Simulation summary

CsNiUS3 in Cmcm by r2SCAN+rVV10 -> zz component of the Cs electric-field-gradient tensor in its principal axis system 8.11 ×10²¹ V/m², cesium electric field gradient (EFG) asymmetry parameter 0.76, Cs quadrupolar coupling constant C_Q (absolute value) 0.673 MHz, highest Cs NQR frequency 0.135 MHz, zz component of the Ni electric-field-gradient tensor in its principal axis system -4.91 ×10²¹ V/m², nickel electric field gradient (EFG) asymmetry parameter 0.50
In7Sn5Bi in Cm by DFT (r2SCAN) -> zz component of the Bi electric-field-gradient tensor in its principal axis system 12.2 ×10²¹ V/m², bismuth electric field gradient (EFG) asymmetry parameter 0.24, Bi quadrupolar coupling constant C_Q (absolute value) 124 MHz, highest Bi NQR frequency 20.6 MHz
TlBaBiBr6 in P-31c by r2SCAN+rVV10 -> zz component of the Tl electric-field-gradient tensor in its principal axis system 3.87 ×10²¹ V/m², thallium electric field gradient (EFG) asymmetry parameter 0.00, zz component of the Ba electric-field-gradient tensor in its principal axis system 5.15 ×10²¹ V/m², barium electric field gradient (EFG) asymmetry parameter 0.00, Ba quadrupolar coupling constant C_Q (absolute value) 29.4 MHz, highest Ba NQR frequency 14.7 MHz
MgRhPtSn in I-4m2 by DFT (r2SCAN) -> zz component of the Sn electric-field-gradient tensor in its principal axis system -2.73 ×10²¹ V/m², tin electric field gradient (EFG) asymmetry parameter 0.00